## TlHgAsS3(111) surface (Cmce), S (out of TlS) termination above Hg, S, As (out of AsS), S (out of AsS), As (out of AsS), S, Hg, S (out of AsS), Tl, Tl (out of TlS) and S, from the bulk band edges
r2SCAN+rVV10 results
ionization energy: 6.0 eV

## BeZnSn2As4(101) surface (I-42m), a half layer of Zn termination above As, from the bulk band edges
r2SCAN results
ionization energy: 4.9 eV

## TlCuHfSe3 (Cmcm), (011) surface, ending in Cu over Se, from the bulk band edges
HSE06 results
ionization energy: 5.3 eV

## PbAl2O4(010) surface (Ama2), a half layer of O termination above Pb, from the bulk band edges
r2SCAN results
ionization energy: 6.8 eV

## ordered Cd0.5Zn0.5Se(10-10) surface (P3m1), ZnSe termination above CdSe, from the bulk band edges
r2SCAN+rVV10 results
ionization energy: 6.0 eV

## monoclinic celsian BaAl2Si2O8(11-1) surface, AlSi termination above 2 O, from the bulk band edges
HSE06 results
ionization energy: 7.6 eV

## Ba2LaSbO6(10-11) surface (R-3), a half layer of La termination above O, from the bulk band edges
HSE06 results
ionization energy: 3.9 eV

## Sr6GaN5(10-11) surface (P63/mcm), a half layer of GaN termination above Sr, from the bulk band edges
r2SCAN results
ionization energy: 2.6 eV

## BaZnGeSe4(110) surface (Ama2), 2 Se termination above BaZnGe, from the bulk band edges
HSE06 results
ionization energy: 6.4 eV

## cubic ZnIn2S4(100) surface, a half layer of Zn termination above In2S4, from the bulk band edges
r2SCAN results
ionization energy: 6.4 eV

## CuGa4AlTe8 (P-42m), (001) surface, ending in half a plane of Cu over 2 Te, from the bulk band edges
r2SCAN+rVV10 results
ionization energy: 5.0 eV

## beta-BaV2(P2O7)2(01-1) surface, O (out of VO) termination above V (out of VO) and O, from the bulk band edges
r2SCAN+U results
ionization energy: 5.7 eV

## ordered Mg0.2Cd0.8Te(001) surface (I-4m2), a half layer of Cd termination above Te and Mg, from the bulk band edges
HSE06 results
ionization energy: 5.7 eV

## K2Na(CO3)(HCO3)·2H2O(010) surface (Pnma), K termination above O, from the bulk band edges
HSE06 results
ionization energy: 5.8 eV

## Y2CS(01-12) surface (R-3m), Y termination above CS, from the bulk band edges
HSE06 results
remark: The ionisation energy lies outside the usual range, so it may be wrong
ionization energy: 1.8 eV

## Ba3P2S8(0001) surface (P-3m1), Ba termination above 3 S, from the bulk band edges
r2SCAN+rVV10 results
ionization energy: 4.3 eV